Calculated properties

1. RuAl on c-BN (001): r²SCAN with HSE06 band edges (remark: this method failed its lab check) n-type SBH 2.76 eV, p-type SBH 3.02 eV
2. TiRh3 on InGaP2 (110): r²SCAN with HSE06 band edges (remark: this method failed its lab check) n-type SBH 0.84 eV, p-type SBH 0.90 eV
3. NbB on 6H-SiC(000-1): r²SCAN with HSE06 band edges (remark: this method failed its lab check) n-type SBH 1.34 eV, p-type SBH 1.57 eV
4. interface between Rh (111) and Bi2O3 (−101): r²SCAN+rVV10 with HSE06 band edges n-type SBH 1.71 eV
5. a-Zr0.9P0.1O2.05/4H-SiC insulator-semiconductor interface: r²SCAN with hybrid band edges (remark: a learned potential made the glass; this method failed a lab check: barrier for electrons) conduction band offset (CBO, Zr0.9P0.1O2.05 relative to 4H-SiC) 0.452 eV
6. amorphous Zr0.7La0.3O1.59N0.18 on 4H-SiC: r²SCAN with hybrid band edges (remark: a learned potential made the glass; this method failed a lab check: barrier for electrons) conduction band offset (CBO, Zr0.7La0.3O1.59N0.18 relative to 4H-SiC) 0.017 eV
7. Cu3Sn (001) (Pmmn)/BaO (100) (Fm-3m): r²SCAN+rVV10 with HSE06 band edges (remark: this method failed a lab check: a barrier's change between two metals on one substrate) n-type SBH 1.15 eV, p-type SBH 2.08 eV
8. Sn on AlN (000-1): r²SCAN with HSE06 band edges (remark: this method failed its lab check) n-type SBH 3.03 eV, p-type SBH 2.57 eV
9. Pd2B on 4H-SiC(0001): r²SCAN with HSE06 band edges (remark: this method failed its lab check) n-type SBH 1.65 eV, p-type SBH 1.49 eV
10. Fm-3m Co(111) on Fm-3m BaF2(111): r²SCAN+rVV10 with HSE06 band edges (remark: this method failed a lab check: a barrier's change between two metals on one substrate) n-type SBH 3.01 eV, p-type SBH 5.83 eV
11. P4/mbm Hf3Ge2(110) on P41212 MgAs4(101): r²SCAN+rVV10 with HSE06 band edges (remark: this method failed a lab check: a barrier's change between two metals on one substrate) n-type SBH 0.58 eV, p-type SBH 0.83 eV
12. ZrMo2 on AlN (000-1): r²SCAN with HSE06 band edges (remark: this method failed its lab check) n-type SBH 1.42 eV, p-type SBH 4.19 eV
13. FePt (100) (P4/mmm)/Al2TiO5 (011) (Cmcm): r²SCAN+rVV10 with HSE06 band edges (remark: this method failed a lab check: a barrier's change between two metals on one substrate) n-type SBH 0.61 eV, p-type SBH 4.11 eV
14. P63/mmc Ru(10-10) on Pnnm FeAs2(010): r²SCAN+rVV10 with HSE06 band edges (remark: this method failed a lab check: a barrier's change between two metals on one substrate) n-type SBH 0.38 eV, p-type SBH 0.94 eV
15. ScNiGa2 on InP (001): r²SCAN with HSE06 band edges (remark: this method failed its lab check) n-type SBH 0.34 eV, p-type SBH 0.99 eV
16. LuB2 on 3C-SiC(110): r²SCAN with HSE06 band edges (remark: this method failed its lab check) n-type SBH 0.83 eV, p-type SBH 1.39 eV